Simulation summary

NiRh2Ti3 (P-3m1) by r2SCAN meta-GGA => density of states within about 0.2 eV of the Fermi energy 1.111 states/eV per atom
Ta3Fe2Au (P4/mmm), on the lattice of Zr3Fe2Au by HSE06 hybrid DFT (remark: doubtful: the cell isn't fully relaxed) => density of states within about 0.2 eV of the Fermi energy 0.683 states/eV per atom, spin polarization ratio near the Fermi energy -6.32 %, maximum local spin moment 2.929 Bohr magnetons
Ti7NbS8 (P-6m2) by r2SCAN meta-GGA => density of states within about 0.4 eV of the Fermi energy 0.374 states/eV per atom
TeSe2 (P4_12_12) by r2SCAN+D3(BJ) => calculated direct gap Eg,dir 1.040 eV
C4H8N2O2Se (P-1), +3% uniaxial strain along [010], other dimensions held by DSH => calculated direct gap Eg,dir 5.261 eV
Pb2HgSSe2 (Cmc2_1) by HSE06 hybrid DFT => calculated direct gap Eg,dir 1.579 eV
CrSbBi (C2/m) by HSE06 hybrid DFT (remark: doubtful: it includes the strain energy of another functional's geometry) => enthalpy of formation 0.54 eV atom⁻¹
Pb2FeTaO6 (P4/mmm), -3.6% biaxial strain in the (110) plane, other dimensions held by r2SCAN meta-GGA (remark: not the ground state) => reflectance at 589 nm 20.86 %, n(589 nm) 2.680, extinction coefficient at 589 nm 0.046, n(193 nm) 2.275, extinction coefficient at 193 nm 1.943
IrSnTe (P2_1/c) by r2SCAN meta-GGA => Ir-site bond length averaged over the 6 nearest neighbours 2.664 angstrom
ordered Hg0.2Zn0.8Te (R3m), -1% uniaxial strain along [0001] by Stillinger-Weber (force field) => volume 29.3 Å³ per atom
VRhCoPd (Pmmm) by DFT (PBEsol) (remark: doubtful) => local orbital moment on the most magnetic species 0.052 Bohr magnetons
Rb2K2AuBr2Cl (P2/m), +1.2% biaxial strain in the (001) plane by HSE06 hybrid DFT => calculated band gap 3.74 eV